First-principles data

[r²SCAN+rVV10] OH-terminated α-cristobalite SiO₂(101) with 4.9 OH nm⁻² as single silanols, reaction O-SiH2(NHtBu)* + iPrOH → O-SiH2(OiPr)* + tBuNH2 (co-reactant's ligand exchange; following O-H* + SiH2(NHtBu)2 → O-SiH2(NHtBu)* + tBuNH2; the grafted Si is bonded to one O of the surface), computational cell spanning 1.63 nm^2 (remark: this method missed its lab check on barriers; a higher saddle may lie on the way): activation barrier (from the adsorbed state) = 0.72 eV, transition-state energy (relative to the separated reactants) = -0.20 eV
[RPBE//r²SCAN+rVV10] otherwise adsorbate-free Si(001)-(2×1), reaction CH3* + H* → CH4(g) (recombinative desorption) at facing atoms of two dimer rows (Si-CH3 and Ge-H), computational cell spanning 2.36 nm^2 (remark: r2SCAN+rVV10 missed its lab check on barriers; a bare dimer is flat rather than buckled in some state; a spin crossing wasn't calculated): activation barrier = 2.51 eV
[rev-vdW-DF2//r²SCAN+rVV10] amorphous Si₃N₄ with NH₂ and NH surface densities of 4.3 and 4.3 nm⁻², etch step (*N)2SiF2 + HF(g) → (*N)SiF3 + *NH (HF breaking the Si-N back bond, with a neighbouring group of the surface as the proton's relay; once the site has reacted with 1 HF), 1.16 nm² slab cell, reaction at the Si with starting bonds of 1.59 and 1.60 Å to F and 1.72 and 1.73 Å to N, of which the 1.73 Å one is cleaved (remark: r2SCAN+rVV10 missed its lab check on barriers; its edge-sharing tetrahedra may be unusually reactive; one patch of a glass that a learned potential made; one site of one small amorphous model; the surface is metastable, as it has a lower form): activation barrier (from the adsorbed state) = 1.13 eV, transition-state energy (relative to the separated reactants) = 0.37 eV, reverse barrier = 1.54 eV
[ωB97M-V//r²SCAN+rVV10] amorphous Ta₂O₅ with a surface OH concentration of 4.7 per nm², reaction O-H* + O-TaCl4* → (O)2TaCl3* + HCl (later ligand exchange; following O-H* + TaCl5 → O-TaCl4* + HCl; the grafted Ta is bonded to one O of the surface; one surface proton has also moved), 1.27 nm² simulation cell (remark: r2SCAN+rVV10 missed its lab check on barriers; may be largely strain; one patch of a glass that a learned potential made): activation barrier = 0.81 eV, reverse barrier (from the adsorbed products) = 0.36 eV
[RPBE//r²SCAN+rVV10] slab of Si(110) whose top-layer atoms are each capped with one H, etch step H2O2(g) → H2O (near the surface, with no covalent bond to it) + O (on the site's own Si and its neighbour Si), with the surface's Si-Si (the named bond) parted (the first reaction of H2O2 near the Si-Si chain bond of (*Si)(*SiH)2SiH), lateral cell size: 1.25 nm² (remark: r2SCAN+rVV10 missed its lab check on barriers; another bond may react more easily): activation barrier (from the adsorbed state) = 0.78 eV, transition-state energy (relative to the separated reactants) = 0.85 eV, reverse barrier = 4.85 eV, overall barrier (largest rise from any state to a later one) = 0.85 eV
[RPBE//r²SCAN+rVV10] slab of Ge(111) whose top-layer atoms are each capped with one H, etch step (*Ge)GeH2Cl + HF(g) + H2O(g) → *GeH + GeH2ClF(g) + H2O(g) (HF breaking the last Ge-Ge back bond, with H2O as the proton's relay), lateral cell size: 1.25 nm² (remark: r2SCAN+rVV10 missed its lab check on barriers; a barrierless path may exist): activation barrier (from the adsorbed state) = 1.55 eV, transition-state energy (relative to the separated reactants) = 1.17 eV, reverse barrier (from the adsorbed products) = 1.24 eV